First-principles data

cubic Mn₃GaN in Pm-3m, #221 was studied in r2SCAN, by a search for non-collinear orders, where its net moment μ_net with unconstrained spin directions equals 0.00 μB per formula unit.